Relaxed structures from a DFT study of the reaction SnCl4(g) + H* → SnCl3* + HCl(g) (exchange with a surface group; the two bonds swap partners) at a surface Sn atom next to Ge on H-covered Ge(001)-2×1

They can include metastable forms and reference structures, such as a clean host or a free molecule. Learned potentials proposed many of the starting structures, and made any amorphous part.

A slab (Cl4Ge111H48Sn2), relaxed in r2SCAN+rVV10 with the first 64 atoms held:
165
Lattice="16.001 0 0 0 16.001 0 0 0 27.5" pbc="T T F"
H 2 0.829 6
H 6 0.829 6
H 10.001 0.829 6
H 14.001 0.829 6
H 2 3.171 6
H 6 3.171 6
H 10.001 3.171 6
H 14.001 3.171 6
H 2 4.829 6
H 6 4.829 6
H 10.001 4.829 6
H 14.001 4.829 6
H 2 7.171 6
H 6 7.171 6
H 10.001 7.171 6
H 14.001 7.171 6
H 2 8.83 6
H 6 8.83 6
H 10.001 8.83 6
H 14.001 8.83 6
H 2 11.172 6
H 6 11.172 6
H 10.001 11.172 6
H 14.001 11.172 6
H 2 12.83 6
H 6 12.83 6
H 10.001 12.83 6
H 14.001 12.83 6
H 2 15.172 6
H 6 15.172 6
H 10.001 15.172 6
H 14.001 15.172 6
Ge 2 2 7
Ge 6 2 7
Ge 10.001 2 7
Ge 14.001 2 7
Ge 2 6 7
Ge 6 6 7
Ge 10.001 6 7
Ge 14.001 6 7
Ge 2 10.001 7
Ge 6 10.001 7
Ge 10.001 10.001 7
Ge 14.001 10.001 7
Ge 2 14.001 7
Ge 6 14.001 7
Ge 10.001 14.001 7
Ge 14.001 14.001 7
Ge 0 2 8.414
Ge 4 2 8.414
Ge 8.001 2 8.414
Ge 12.001 2 8.414
Ge 0 6 8.414
Ge 4 6 8.414
Ge 8.001 6 8.414
Ge 12.001 6 8.414
Ge 0 10.001 8.414
Ge 4 10.001 8.414
Ge 8.001 10.001 8.414
Ge 12.001 10.001 8.414
Ge 0 14.001 8.414
Ge 4 14.001 8.414
Ge 8.001 14.001 8.414
Ge 12.001 14.001 8.414
Ge 4.032 0 9.821
Ge 7.968 0 9.821
Ge 12.035 0 9.817
Ge 15.971 0 9.819
Ge 4.031 3.999 9.821
Ge 7.971 4.002 9.827
Ge 12.028 4 9.821
Ge 15.973 3.999 9.817
Ge 4.034 8 9.828
Ge 7.967 8.001 9.828
Ge 12.024 8 9.828
Ge 15.97 8.001 9.822
Ge 4.031 12.002 9.821
Ge 7.971 11.999 9.827
Ge 12.028 12.001 9.821
Ge 15.973 12.003 9.817
Ge 2 0 11.146
Ge 10.004 0 11.139
Ge 2.001 3.999 11.147
Ge 2.001 12.001 11.147
Ge 10.002 4.01 11.159
Ge 2.001 8 11.152
Ge 9.992 8.001 11.166
Ge 10.003 11.992 11.159
Ge 5.998 0 11.32
Ge 14.002 0 11.312
Ge 5.997 3.999 11.32
Ge 14.004 3.992 11.304
Ge 6.003 8.001 11.337
Ge 13.999 8.001 11.316
Ge 5.997 12.002 11.32
Ge 14.004 12.009 11.304
Ge 1.999 1.999 12.508
Ge 10.004 1.997 12.505
Ge 2 5.997 12.513
Ge 9.993 6.006 12.541
Ge 2.001 10.004 12.513
Ge 9.992 9.996 12.542
Ge 1.999 14.002 12.509
Ge 10.005 14.004 12.504
Ge 5.999 1.998 12.783
Ge 14.002 1.997 12.772
Ge 5.989 5.99 12.794
Ge 14.005 5.985 12.759
Ge 5.989 10.011 12.794
Ge 14.004 10.016 12.759
Ge 5.999 14.002 12.783
Ge 14.002 14.003 12.772
Ge 0.114 1.997 14.064
Ge 3.878 1.999 14.07
Ge 8.124 1.979 14.063
Ge 11.888 1.995 14.062
Ge 8.095 5.93 14.095
Ge 0.107 5.992 14.057
Ge 3.872 5.993 14.089
Ge 11.909 5.99 14.065
Ge 0.107 10.01 14.057
Ge 3.872 10.008 14.088
Ge 11.909 10.011 14.065
Ge 8.095 10.071 14.096
Ge 0.114 14.004 14.064
Ge 3.878 14.001 14.071
Ge 8.124 14.023 14.062
Ge 11.888 14.005 14.062
Ge 0.748 0 15.328
Ge 3.243 0 15.331
Ge 8.762 0 15.33
Ge 11.256 0 15.329
Ge 8.767 3.948 15.338
Ge 0.737 3.997 15.327
Ge 3.229 3.989 15.339
Ge 11.262 3.991 15.329
Ge 0.712 8 15.31
Ge 3.2 8.001 15.318
Ge 0.737 12.004 15.327
Ge 3.23 12.011 15.34
Ge 11.262 12.009 15.329
Ge 8.767 12.053 15.338
Ge 11.444 8.001 15.368
Sn 8.792 8.001 15.529
H 12.123 8.001 16.747
H 0.207 -0.001 16.768
H 3.778 0 16.773
H 8.22 0 16.769
H 11.797 0 16.769
H 8.242 3.942 16.782
H 0.195 3.998 16.766
H 3.75 3.969 16.785
H 11.799 3.984 16.771
H 0.185 8 16.755
H 3.66 8.002 16.787
H 0.195 12.002 16.766
H 3.75 12.031 16.785
H 11.799 12.017 16.771
H 8.24 12.059 16.782
H 8.297 8 17.182
Cl 5.937 6.057 17.458
Cl 5.938 9.954 17.464
Sn 5.882 8.004 18.694
Cl 3.922 8.002 19.902
Cl 7.621 7.999 20.199

A slab (Cl4Ge111H48Sn2), relaxed in r2SCAN+rVV10 with the first 64 atoms held:
165
Lattice="16.001 0 0 0 16.001 0 0 0 27.5" pbc="T T F"
H 2 0.829 6
H 6 0.829 6
H 10.001 0.829 6
H 14.001 0.829 6
H 2 3.171 6
H 6 3.171 6
H 10.001 3.171 6
H 14.001 3.171 6
H 2 4.829 6
H 6 4.829 6
H 10.001 4.829 6
H 14.001 4.829 6
H 2 7.171 6
H 6 7.171 6
H 10.001 7.171 6
H 14.001 7.171 6
H 2 8.83 6
H 6 8.83 6
H 10.001 8.83 6
H 14.001 8.83 6
H 2 11.172 6
H 6 11.172 6
H 10.001 11.172 6
H 14.001 11.172 6
H 2 12.83 6
H 6 12.83 6
H 10.001 12.83 6
H 14.001 12.83 6
H 2 15.172 6
H 6 15.172 6
H 10.001 15.172 6
H 14.001 15.172 6
Ge 2 2 7
Ge 6 2 7
Ge 10.001 2 7
Ge 14.001 2 7
Ge 2 6 7
Ge 6 6 7
Ge 10.001 6 7
Ge 14.001 6 7
Ge 2 10.001 7
Ge 6 10.001 7
Ge 10.001 10.001 7
Ge 14.001 10.001 7
Ge 2 14.001 7
Ge 6 14.001 7
Ge 10.001 14.001 7
Ge 14.001 14.001 7
Ge 0 2 8.414
Ge 4 2 8.414
Ge 8.001 2 8.414
Ge 12.001 2 8.414
Ge 0 6 8.414
Ge 4 6 8.414
Ge 8.001 6 8.414
Ge 12.001 6 8.414
Ge 0 10.001 8.414
Ge 4 10.001 8.414
Ge 8.001 10.001 8.414
Ge 12.001 10.001 8.414
Ge 0 14.001 8.414
Ge 4 14.001 8.414
Ge 8.001 14.001 8.414
Ge 12.001 14.001 8.414
Ge 4.031 0 9.82
Ge 7.969 0 9.821
Ge 12.038 0.001 9.817
Ge 15.972 0 9.821
Ge 4.027 3.997 9.817
Ge 7.973 4.002 9.824
Ge 12.032 4 9.821
Ge 15.971 3.999 9.819
Ge 4.033 8.002 9.827
Ge 7.968 8.002 9.827
Ge 12.025 8.002 9.83
Ge 15.968 8.001 9.824
Ge 4.029 12.001 9.82
Ge 7.973 11.999 9.827
Ge 12.029 11.998 9.824
Ge 15.972 12.001 9.821
Ge 2.001 0 11.148
Ge 10.007 0.003 11.136
Ge 1.999 3.999 11.148
Ge 10.006 4.007 11.155
Ge 1.999 8.002 11.152
Ge 9.992 8.005 11.168
Ge 2 11.999 11.151
Ge 10.002 11.989 11.163
Ge 5.997 0.001 11.315
Ge 14.004 0.001 11.316
Ge 5.993 3.992 11.309
Ge 14.004 3.996 11.313
Ge 6.003 8.004 11.331
Ge 13.998 8.001 11.323
Ge 5.996 12.004 11.316
Ge 14.003 12.003 11.315
Ge 2.001 1.999 12.512
Ge 10.005 1.997 12.506
Ge 1.996 5.999 12.51
Ge 10.001 6.004 12.532
Ge 2 10.001 12.519
Ge 2.001 14.001 12.512
Ge 10.01 14.007 12.498
Ge 9.988 9.996 12.555
Ge 5.998 1.997 12.78
Ge 14.003 1.999 12.779
Ge 5.983 5.984 12.769
Ge 14.004 5.99 12.774
Ge 5.987 10.015 12.79
Ge 14.001 10.008 12.78
Ge 5.997 14.005 12.777
Ge 14.004 14.003 12.777
Ge 8.124 14.03 14.045
Ge 0.119 1.999 14.071
Ge 3.882 1.999 14.073
Ge 8.121 1.978 14.061
Ge 11.886 1.997 14.067
Ge 8.088 5.918 14.056
Ge 0.115 5.997 14.069
Ge 3.875 5.996 14.071
Ge 11.9 5.994 14.078
Ge 0.114 10.002 14.072
Ge 3.876 10.002 14.09
Ge 11.896 10.005 14.09
Ge 8.083 10.079 14.106
Ge 0.117 14.003 14.069
Ge 3.882 14.002 14.073
Ge 11.888 14.006 14.064
Ge 0.751 0 15.333
Ge 3.247 0 15.334
Ge 8.759 -0.002 15.327
Ge 11.252 0 15.331
Ge 0.75 3.999 15.332
Ge 3.245 3.998 15.334
Ge 8.754 3.954 15.328
Ge 11.25 3.992 15.333
Ge 0.745 7.998 15.329
Ge 3.241 7.993 15.338
Ge 0.743 12.003 15.332
Ge 3.238 12.008 15.341
Ge 11.254 12.017 15.339
Ge 8.76 12.072 15.333
Ge 11.403 7.993 15.393
Sn 8.741 7.977 15.511
H 0.214 -0.001 16.774
H 3.782 0 16.776
H 11.789 -0.001 16.772
H 0.212 3.998 16.773
H 3.782 4.001 16.776
H 8.21 3.972 16.766
H 11.78 3.985 16.777
H 0.207 7.995 16.771
H 3.764 7.975 16.782
H 12.069 7.986 16.779
H 0.204 12.006 16.773
H 3.759 12.025 16.786
H 11.789 12.036 16.781
H 8.217 12.131 16.768
H 8.213 15.991 16.764
H 8.12 7.876 17.121
Cl 5.995 10.1 17.592
Cl 9.746 10.078 18.562
Sn 7.575 9.628 19.204
Cl 7.357 7.476 19.981
Cl 7.131 11.045 20.964

A slab (Cl3Ge111H47Sn2), relaxed in r2SCAN+rVV10 with the first 64 atoms held:
163
Lattice="16.001 0 0 0 16.001 0 0 0 27.5" pbc="T T F"
H 2 0.829 6
H 6 0.829 6
H 10.001 0.829 6
H 14.001 0.829 6
H 2 3.171 6
H 6 3.171 6
H 10.001 3.171 6
H 14.001 3.171 6
H 2 4.829 6
H 6 4.829 6
H 10.001 4.829 6
H 14.001 4.829 6
H 2 7.171 6
H 6 7.171 6
H 10.001 7.171 6
H 14.001 7.171 6
H 2 8.83 6
H 6 8.83 6
H 10.001 8.83 6
H 14.001 8.83 6
H 2 11.172 6
H 6 11.172 6
H 10.001 11.172 6
H 14.001 11.172 6
H 2 12.83 6
H 6 12.83 6
H 10.001 12.83 6
H 14.001 12.83 6
H 2 15.172 6
H 6 15.172 6
H 10.001 15.172 6
H 14.001 15.172 6
Ge 2 2 7
Ge 6 2 7
Ge 10.001 2 7
Ge 14.001 2 7
Ge 2 6 7
Ge 6 6 7
Ge 10.001 6 7
Ge 14.001 6 7
Ge 2 10.001 7
Ge 6 10.001 7
Ge 10.001 10.001 7
Ge 14.001 10.001 7
Ge 2 14.001 7
Ge 6 14.001 7
Ge 10.001 14.001 7
Ge 14.001 14.001 7
Ge 0 2 8.414
Ge 4 2 8.414
Ge 8.001 2 8.414
Ge 12.001 2 8.414
Ge 0 6 8.414
Ge 4 6 8.414
Ge 8.001 6 8.414
Ge 12.001 6 8.414
Ge 0 10.001 8.414
Ge 4 10.001 8.414
Ge 8.001 10.001 8.414
Ge 12.001 10.001 8.414
Ge 0 14.001 8.414
Ge 4 14.001 8.414
Ge 8.001 14.001 8.414
Ge 12.001 14.001 8.414
Ge 4.031 0 9.822
Ge 7.967 0 9.823
Ge 12.035 0 9.82
Ge 15.972 0 9.821
Ge 4.026 3.998 9.818
Ge 7.97 4.002 9.827
Ge 12.035 3.999 9.819
Ge 15.975 3.999 9.819
Ge 4.03 8 9.826
Ge 7.965 8.001 9.826
Ge 12.029 8 9.827
Ge 15.972 8.001 9.823
Ge 4.026 12.003 9.818
Ge 7.97 11.999 9.827
Ge 12.034 12.001 9.82
Ge 15.974 12.002 9.819
Ge 10.004 -0.001 11.142
Ge 2.001 0 11.15
Ge 2.001 4.001 11.152
Ge 10.007 3.999 11.151
Ge 2 8.001 11.156
Ge 9.995 8.001 11.158
Ge 2 12.001 11.151
Ge 10.006 12.001 11.152
Ge 5.998 0 11.321
Ge 14.003 0 11.317
Ge 5.991 3.991 11.315
Ge 14.006 3.992 11.309
Ge 5.998 8 11.33
Ge 14.001 8.001 11.32
Ge 5.991 12.01 11.314
Ge 14.005 12.009 11.31
Ge 2.002 2 12.513
Ge 10.004 1.995 12.509
Ge 2.004 5.998 12.518
Ge 10.004 6 12.525
Ge 2.003 10.003 12.516
Ge 10.002 10 12.527
Ge 2.001 14.001 12.513
Ge 10.004 14.005 12.51
Ge 5.995 1.997 12.787
Ge 14.007 1.998 12.778
Ge 5.965 5.986 12.778
Ge 14.015 5.987 12.766
Ge 5.965 10.015 12.778
Ge 14.013 10.014 12.766
Ge 5.995 14.004 12.787
Ge 14.006 14.003 12.779
Ge 8.083 5.891 14.045
Ge 8.081 10.109 14.048
Ge 0.119 2 14.071
Ge 3.878 2.002 14.079
Ge 8.121 1.977 14.066
Ge 11.889 1.993 14.065
Ge 0.116 5.995 14.067
Ge 3.869 6.002 14.1
Ge 11.91 5.977 14.067
Ge 0.115 10.007 14.066
Ge 3.867 10.001 14.099
Ge 11.908 10.022 14.069
Ge 0.119 14.002 14.072
Ge 3.878 13.999 14.079
Ge 8.12 14.023 14.067
Ge 11.889 14.006 14.066
Ge 0.75 0 15.333
Ge 3.246 0 15.337
Ge 8.76 -0.001 15.337
Ge 11.254 0 15.335
Ge 8.761 3.947 15.342
Ge 0.748 3.999 15.335
Ge 11.255 3.986 15.336
Ge 0.732 8.001 15.32
Ge 0.746 12.003 15.335
Ge 11.253 12.014 15.339
Ge 8.759 12.052 15.345
Ge 3.243 3.996 15.351
Ge 3.222 8.002 15.354
Sn 8.8 7.999 15.402
Ge 11.463 7.999 15.371
Ge 3.241 12.006 15.35
H 0.21 0 16.773
H 3.78 0.001 16.778
H 8.218 -0.001 16.775
H 11.796 0.001 16.774
H 0.199 3.999 16.771
H 3.77 3.984 16.793
H 8.219 3.978 16.778
H 11.793 3.989 16.776
H 0.183 8.001 16.756
H 3.707 8.006 16.804
H 12.054 7.999 16.789
H 0.197 12.001 16.771
H 3.767 12.018 16.793
H 8.217 12.021 16.781
H 11.791 12.011 16.779
Cl 5.892 6.145 17.808
Sn 7.347 8.002 17.801
Cl 5.893 9.861 17.808
Cl 8.299 8.006 19.932
